Computed values

r2SCAN meta-GGA run on InSnI3 (space group #12), (110) slab, thickness t = 4.3 Å finished: electron affinity = 3.26 eV
r2SCAN meta-GGA run on CaMgSb2 (space group #59), (100) slab, thickness t = 4.4 Å finished: electron affinity = 3.88 eV
GGA-PBEsol run on B2PSb (space group #160), (11-20) slab, thickness t = 6.9 Å finished: electron affinity = 4.81 eV
PBEsol+D3(BJ) run on CsTlTeSe2 (space group C2/m), (010) surface, 8.1 Å film finished: electron affinity = 3.41 eV
DFT-LDA run on BaBi2O6 (space group #162), (10-11) slab, thickness t = 14.8 Å finished: electron affinity = 5.84 eV
r2SCAN+rVV10 run on CsAcS2 (space group #160), (11-20) slab, thickness t = 6.6 Å finished: electron affinity = 1.59 eV
HSE06 hybrid DFT run on AcCuF6 (space group R-3m), (11-20) surface, 7.1 Å film finished: electron affinity = 7.03 eV
HSE12 run on BaCd2 (space group #74), (110) slab, thickness t = 4.4 Å (remark: doubtful) finished: electron affinity = 2.44 eV
vdW-DF run on FeGeO3 clinopyroxene (space group C2/c), (001) surface, 10.0 Å film finished: electron affinity = 4.57 eV
r2SCAN meta-GGA run on NaO4I (space group #15), (001) slab, thickness t = 11.7 Å finished: electron affinity = 5.86 eV
BEEF-vdW run on barium magnesium fluoride (BaMgF4) (space group #36), (010) slab, thickness t = 7.3 Å finished: electron affinity = 1.98 eV
vdW-DF-C09 run on Sb4S2SeTe3 (space group #8), freestanding sheet, 1L nanosheet (remark: doubtful) finished: electron affinity = 5.12 eV